Calculated properties

CsHg2TlSe4 [I222, orthorhombic] / PBEsol / isotropic shear modulus μ (Hill approximation) 7.68 GPa / E_Hill 19.70 GPa / highest Gamma-point phonon wavenumber of the calculated cell 239.1 cm^-1 / 50th-percentile optical transition energy 3.787 eV / ν_VRH 0.282 / polycrystalline longitudinal sound velocity 1.968 km/s